DFT results

SiH3(NEt2) adsorbed on β-Si3N4(0001) with 6.0 NH2 and 6.0 NH per nm², coverage 0.67 per nm², intact | r2SCAN+rVV10 | sum of the net atomic Bader charges over the adsorbate -0.01 e | VL shift upon adsorption 0.10 eV
chlorine-passivated silicon (001) 2×1 surface with one buried C atom just under the reaction site, reaction SiCl2(g) + Cl* → SiCl3* (insertion in a surface bond) at a surface Si atom, 2.36 nm² surface cell | rev-vdW-DF2//r2SCAN+rVV10 (remark: not checked against measurements) | adsorption energy of the reactant before it reacts (negative values mean binding) -0.29 eV | reaction energy with the separated reactants as the zero of energy, to the product -1.05 eV
a-In2O3, O atom (bonded to 3 In; 3.82 Å from the defect) at an O vacancy (charge 0; the missing O was bonded to 3 In; nearest metals In at 1.7 Å, In at 2.1 Å, In at 2.3 Å, In at 3.3 Å and In at 4.0 Å) | LAK on r2SCAN geometries (remark: such values missed their lab check; a learned potential made the glass; the structure isn't a minimum in HSE06; it may ionize in a larger cell) | ¹⁷O quadrupolar coupling constant C_Q 3.23 MHz
LiNbO3-type LiTaO3, interstitial Ti | r2SCAN | Bader charge of the Ti atom in charge state +2 1.87 e
bulk Ge (Fd-3m) containing In_Ge defects at a site fraction of 0.781% (3.4×10²⁰ cm⁻³), non-SOC calculation, ordered array of neutral impurities, host at its undoped r2SCAN lattice constants, conduction band edge defined at L | LAK on r2SCAN geometries (remark: the same calculation in HSE06 missed its lab check) | Burstein–Moss shift of the undoped host at the same hole concentration in the rigid-band approximation 0.406 eV | rigid-band optical mass of the undoped host at the same hole density 0.279 m_0 | unscreened Drude plasma frequency of the pure host with equivalent rigid-band hole doping 1.30 eV
amorphous HfO2 with 6.7 OH per 100 Å² of surface, tetrakis(dimethylamido)hafnium adsorbed on a full inhibitor layer of pivalic acid (bound by tBuCOOH + OH* → C5H9O2* + H2O; 3.3 per nm²), less one molecule per cell,, 1.19 nm² supercell | optB88-vdW//r2SCAN+rVV10 (remark: not checked against measurements; one patch of a glass that a learned potential made) | E_ads of the molecule (negative = bound) -1.36 eV
amorphous oxide of In and Zn in the atomic ratio 2:1, In atom (bonded to 5 O at 2.04 to 2.24 Å) (the higher in coupling of 2 such), defect-free, melt-quenched sample 2 | r2SCAN (remark: such values missed their lab check, which had only other elements; a learned potential made the glass) | ¹¹⁵In nuclear quadrupole coupling constant (C_Q) 179 MHz | η (EFG) 0.68
process CrS3(g) + e⁻ → CrS2(g) + S⁺(g) + 2e⁻ | PBE0-D3(BJ)//ωB97X-D3(BJ) (remark: not checked against measurements) | thermodynamic energy threshold E_thr at 0 K 13.39 eV
isolated neutral Rb–W atom pair, lowest-energy spin-unrestricted solution found | scalar-relativistic r2SCAN | ⟨S^2⟩ at 1.4 Å separation 3.77 | ⟨S^2⟩ at 1.5 Å separation 3.77 | ⟨S^2⟩ at 1.6 Å separation 3.77 | ⟨S^2⟩ at 1.8 Å separation 8.78 | ⟨S^2⟩ at 2 Å separation 8.80 | ⟨S^2⟩ at 2.2 Å separation 8.82
reaction ZrF4(OH2)(g) + e⁻ → ZrF4(g) + H2O⁺(g) + 2e⁻ | PBE0-D3(BJ)//ωB97X-D3(BJ) (remark: not checked against measurements) | thermodynamic energy threshold E_thr at 0 K 13.05 eV
Ag [Fm-3m, cubic], freestanding 1.74 nm (110) film, [001] transport, 12 ML slab, 300 K | RPBE on rescaled r2SCAN geometries (remark: not checked against measurements) | width-normalized ballistic conductance 16.9 G₀/nm | specific ballistic conductance G_b/A 0.732 ×10¹⁵ S/m² | ballistic G/A as a fraction of the bulk value 0.890 | fraction of bulk conductivity at the same constant scattering time 0.730
amorphous multicomponent oxide with In, Ga and Zn cations in a mole ratio of 1:2:1, H atom (of a hydroxyl; nearest O at 0.999 and 1.62 Å; its O has Ga at 1.89 Å (which has 4 O), Ga at 2.19 Å (5 O)) at an O vacancy holding two H (charge +2; as one H on metal and a hydroxyl; the missing O was bonded to 1 In, 2 Ga and 1 Zn; nearest metals Ga at 1.7 Å, Ga at 2.2 Å, In at 2.4 Å, Zn at 2.5 Å and Zn at 3.6 Å) | HSE06 on r2SCAN geometries (remark: such values missed their lab check, which had only other elements; a learned potential made the glass) | ²H quadrupole coupling C_Q (eQV_zz/h) 0.192 MHz | η (EFG) 0.13
the gas-phase dissociative electron attachment e⁻ + InHF → InF⁻ + H | ωB97M-V//ωB97X-D3(BJ) (remark: not checked against measurements) | thermodynamic energy threshold E_thr at 0 K 0.53 eV
CaCu5-type SrCu5 | RPBE + Boltzmann transport (remark: the same calculation in r2SCAN missed its lab check) | a-axis phonon-limited resistivity at 373 K 16.8 uOhm cm | electron-phonon resistivity at 373 K along [001] 7.54 uOhm cm | average electrical resistivity over crystal directions at 373 K, phonon scattering only 11.9 uOhm cm
bare Mo(110) vs. a-SiO2 (4.1 OH/nm²), initial uptake of HfCl4 after the inhibitor aniline (100 Pa; a full layer wherever it stays), precursor gas at 10 Pa | transition-state theory on r2SCAN+rVV10 (no better than guessing on published processes) (remark: this method missed its lab check on sticking probabilities; first steps on ideal surfaces, not a film's selectivity; one patch of a glass that a learned potential made; the limits are for a further step that takes 1 s or no time; the slab has a lower form; this approach missed its lab check on selectivity; uptake on Mo(110) may be too high) | lower bound on the base-10 logarithm of the uptake rate on Mo(110) relative to SiO2 at 150 °C -12.6 | lower bound on the base-10 logarithm of the uptake rate on Mo(110) relative to SiO2 at 250 °C -13.5 | lower bound on the base-10 logarithm of the uptake rate on Mo(110) relative to SiO2 at 350 °C -14.0 | upper estimate of log10 of the uptake rate on Mo(110) relative to SiO2 at 150 °C -10.3 | upper estimate of log10 of the uptake rate on Mo(110) relative to SiO2 at 250 °C -9.1 | upper estimate of log10 of the uptake rate on Mo(110) relative to SiO2 at 350 °C -8.2
isolated neutral V–La atom pair, most stable electronic state found, E = 0 for the dissociated atoms | scalar-relativistic Hartree-Fock (remark: not checked against measurements) | interatomic potential at 1.3 Å 48.58 eV | interatomic potential at 1.4 Å 32.87 eV | interatomic potential at 1.5 Å 22.58 eV | interatomic potential at 1.6 Å 15.77 eV | interatomic potential at 1.8 Å 7.729 eV | interatomic potential at 2 Å 4.016 eV
gas-phase reaction AlCl2(OMe) → AlHCl2 + HCHO | transition-state theory on ωB97M(2)//PBE0-D3(BJ) (remark: not checked against measurements; the saddle lies below the separated products) | log10 of the high-pressure-limit rate constant in s⁻¹ at 200 °C -7.5 | log10 of the high-pressure-limit rate constant in s⁻¹ at 300 °C -3.9 | log10 of the high-pressure-limit rate constant in s⁻¹ at 400 °C -1.3
reaction Ru(C6H6)(chd)* → Ru(chd)* + C6H6* on Ru(10-15), chd: 1,3-cyclohexadiene | optB88-vdW//rev-vdW-DF2 (remark: the same calculation in rev-vdW-DF2 missed its lab check; no saddle, as the path falls straight to the products) | E_a along the proposed path (from the adsorbed reactant) 0.00 eV | E_max of the proposed path vs. gas-phase reactant -3.79 eV
a free-standing (001) film of 6 cation layers cut from polar orthorhombic (Pca21) Hf0.5Zr0.5O2, polar axis c, Hf and Zr in alternate planes, 1×2 cell, with 1 × (O²⁻ added on the positive face and O²⁻ taken off on the negative face) per 53 Å² cell | PBEsol on r2SCAN+rVV10 geometries (remark: not checked against measurements; it may have no barrier to the lower form; rough, as the bare film leaves this phase; only metastable) | reaction energy ΔE_r for placing charges on the bare slab's two surfaces (per pair, exothermic if negative) 1.832 eV
reaction Ta(N(CH3)2)5(NH2)* → Ta(N(CH3)2)5(NH)* + H* on N-terminated ε-TaN(10-11) | harmonic transition-state theory on RPBE//rev-vdW-DF2 | 200 °C forward rate constant, log10(k/s⁻¹) 4.1 | 300 °C forward rate constant, log10(k/s⁻¹) 5.5 | 400 °C forward rate constant, log10(k/s⁻¹) 6.5 | base-10 logarithm of the per-site reverse rate constant in s⁻¹ at 300 °C and unit coverages -5.3
clean AlN (10-10) facet, neutral Sc atom on Al's site, 1.23 nm² surface cell | r2SCAN+rVV10 (remark: this method missed its lab check) | segregation energy from the sixth atomic layer to the top atomic layer, negative if favourable -1.13 eV | E(layer 2) − E(layer 6) -0.14 eV | segregation energy from the 6th to the 3rd atomic layer, negative if favorable -0.19 eV | segregation energy from the sixth to the fourth atomic layer, negative if favourable -0.01 eV
polar orthorhombic (Pca21) ZrO2 with Sc on 6.25% of the cation sites and F on 3.12% of the anion sites, unstressed, one Zr30Sc2O62F2 special quasi-random structure, single-domain, long axis labelled 1, positive 3 along the polarization relative to the fluorite parent phase | r2SCAN+rVV10 (remark: not checked against measurements) | piezo coefficient d33 -2.3 pm/V | piezo coefficient d31 -2.5 pm/V | piezo coefficient d32 -3.1 pm/V | piezo coefficient d15 -3.1 pm/V | piezo coefficient d24 7.7 pm/V | thin-film piezoelectric coefficient d33,f along c, substrate-clamped -4.05 pm/V
the reaction C2* → 2 C* on W(110) | r2SCAN+rVV10//rev-vdW-DF2 (remark: not checked against measurements) | energy of reaction with all species adsorbed separately 0.07 eV
w-ZnO:Mg with Mg at 33.3% of cation sites, ε = 0% (biaxial), (0001) film, Zn32Mg16O48 SQS supercell, collective wurtzite-to-wurtzite inversion via the layered-hexagonal geometry | r2SCAN+rVV10 (remark: this method missed its lab check; real films switch at far lower fields) | intrinsic switching field from the maximum slope of the energy path, forward 23.6 MV/cm | intrinsic coercive field from the maximum slope of the switching path, backward 23.7 MV/cm
Zr-substituted In2O3 (Ia-3, 6.25% of the In sublattice, dopant concentration 1.9×10²¹ cm⁻³), periodic supercell, dopant charge state q = 0, site next to 6 O, undoped r2SCAN cell parameters, site point group 2, SOC not included | HSE06 on r2SCAN geometries (remark: not checked against measurements; another form is close in energy, and other methods may prefer it) | band velocity at E_F normalised to the undoped value after correction for band folding by the dopant array 0.99 | unfolded spectral weight at the Fermi level 94 % | contribution of zirconium orbitals to the band on the Fermi surface (FS) 2.0 % | projected weight of the undoped band on the atom to be replaced, at the Fermi surface 3.2 %
SiCl2N(C(CH3)(NCH3))(CH3)* → Me-amd* + SiCl2* on Si-terminated IrSi(011) (b < a < c), Me-amd: N,N'-dimethylacetamidinate | r2SCAN+rVV10//rev-vdW-DF2 (remark: the same calculation in rev-vdW-DF2 missed its lab check) | transition-state energy relative to the adsorbed reactant 0.49 eV
Cu(P(CH3)3) adsorbed on Al-terminated θ-CuAl2(001) precovered with 10.9 Al per nm², 1.46 nm² cell | rev-vdW-DF2 | d(Cu_ads–Al_surf), shortest 2.51 Å | intra-adsorbate Cu–P bond length 2.27 Å | intra-adsorbate C–P bond length 1.83 Å
the aqueous equilibrium [TeO(OH)5]⁻ + C2H5NO2 ⇌ [TeO(C2H4NO2)(OH)4]⁻ + H2O, ligand, in any protonation state: glycinate | ωB97M-V/SMD//B3LYP-D4 with no outer waters (remark: not checked against measurements, and ωB97M-V/SMD's mean absolute error on binding constants is 8.1 log units) | decimal logarithm of the equilibrium constant K at 25 °C -3.2 | standard-state reaction Gibbs free energy (25 °C) 18.1 kJ/mol
gaseous HfCl3(OSiMe3), name: trichloro(trimethylsiloxo)hafnium | ωB97M-V without VV10//ωB97X-D3(BJ) | permanent electric dipole moment 3.22 D
low-density a-InGaZnO4 (ρ = 5.24 g/cm³), O atom (bonded to 2 In and 1 Ga; 3.20 Å from the defect) at an O vacancy (charge +2; the missing O was bonded to 1 Ga and 2 Zn; nearest metals Zn at 1.9 Å, Zn at 2.0 Å, Ga at 2.2 Å, Zn at 3.3 Å and Ga at 3.5 Å) | r2SCAN (remark: not checked against measurements; a learned potential made the glass; without the cell's charged background, about 0.2 eV higher per unit of positive charge; with the core hole its sign may differ) | O 1s XPS binding energy shift (initial-state approximation) referenced to the mean of all O sites in the defect-free film -0.17 eV | initial-state O 1s core-level binding energy shift relative to the same atom in the defect-free structure 0.27 eV
gas-phase oxidative addition RhCp(CO) + CH3CH2I → Rh(C2H5)CpI(CO) | transition-state theory with Eckart tunneling on ωB97M-V//ωB97X-D3(BJ) (remark: this method missed its lab check on rates; overstated, as the saddle lies below the reactants; may be far slower at low pressure; backside and radical paths weren't searched) | log10(k_∞/k_coll) at 100 °C -4.3 | log10(k_∞/k_coll) at 200 °C -4.7 | log10(k_∞/k_coll) at 300 °C -4.9 | log10(k_∞/k_coll) at 400 °C -5.0
Ruddlesden-Popper form of Ba2HfO4, film orientation: (001), biaxial strain: +2%, space group: I4/mmm, axes: ideal Ruddlesden-Popper cell with a ≤ b | PBEsol on r2SCAN+rVV10 geometries (remark: this method missed its lab check; functionals give different space groups) | high-frequency dielectric constant along a 4.36 | electronic dielectric constant ε_∞ along b 4.36 | high-frequency relative permittivity parallel to the c axis 4.53